With HSE06 hybrid DFT, we obtain for Al2 As2 Ga1 Sb1 [Imm2, #44] a calculated minimum vertical band gap of 1.696 eV.
Calculations on the (100) surface of HfRuPdGa [I-4m2] (8.4 Å film) with HSEsol (remark: doubtful: it includes the strain energy of another functional's geometry) yield a surface energy σ of 2.29 J/m².
With r2SCAN meta-GGA, we obtain for the (100) surface of Ni1 Se1 [P4₂/mnm, #136] (9.6 Å slab) an average DOS within approximately ±0.2 eV of the Fermi level of 0.988 states/eV per atom.
Calculations on a neutral interstitial nitrogen atom (Nᵢ) in Co1 La1 Ni1 [P-6m2, #187] (24 atoms per supercell) with MVS yield a spin polarization ratio near the Fermi energy of -52.63 %, a total magnetic moment per cell of 12.84 μB and a maximum spin magnetic moment on a single atom of 1.742 μB.
Calculations on Pt2CuGa [I4/mmm] with r2SCAN+SOC yield a ΔHf of -0.49 eV/atom.
Calculations on Ti substituting for Zr in ZrCu2Ga [P63/mmc] (1 in 8) with BEEF-vdW yield a substitution energy E_sub of 0.61 eV.
Calculations on a neutral scandium vacancy (V_Sc) (site 3 of 3) in S5 Sc5 Si1 [C2/m, #12] (44 atoms per supercell) with r2SCAN meta-GGA yield an average DOS within approximately ±0.4 eV of the Fermi level of 0.146 states/eV per atom.
Calculations on the (10-10) surface of LuCuIn [P-62m] (6.3 Å film) with MACE-MPA-0 (machine-learned potential) yield a surface energy σ of 1.15 J/m².
With HSE06 hybrid DFT, we obtain for a neutral Sc vacancy in ScRu2P2 [I4/mmm] (25-atom cell, from the pure elements) (remark: doubtful: it includes the strain energy of another functional's geometry) a defect formation energy of 3.46 eV.
With HSE06 hybrid DFT, we obtain for Zn substituting for Si in Hf2IrSi2 [C2/m] (1 in 12) an average DOS within approximately ±0.4 eV of the Fermi level of 0.238 states/eV per atom.
Calculations on an atomically thin sheet of Sb1 Sc1 Se1 Te2 [C2/m, #12] (1 ML) with rVV10 yield an IP of 5.34 eV.
With MEAM (force field), we obtain for the (11-20) surface of Co4Pd [R-3m] (7.6 Å film) a surface energy σ of 2.07 J/m².
Calculations on rhombohedral Sb [R-3m, #166] with r2SCAN meta-GGA yield an a of 4.341 angstrom and a lattice constant c of 11.59 angstrom. In the lab, Sb (R-3m) shows a = 4.307, c = 11.273 Å (trigonal).
Calculations on bismuth-site tantalum (Ta_Bi) in rhombohedral BiAlO₃ (1/8 substitution) with rSCAN yield a total magnetic moment per cell of 2 μB and a maximum spin magnetic moment on a single atom of 1.241 μB.
Calculations on Co4 Ni3 Pd3 [P3m1, #156] with SevenNet-l3i5 (machine-learned potential) yield a C44 of 44.47 GPa and a VRH Poisson's ratio of 0.355.
Calculations on the (10-10) surface of Au2 Cu1 Mg3 Y3 [P-62m, #189] (6.5 Å slab) with r2SCAN meta-GGA yield an electron work function of 3.09 eV.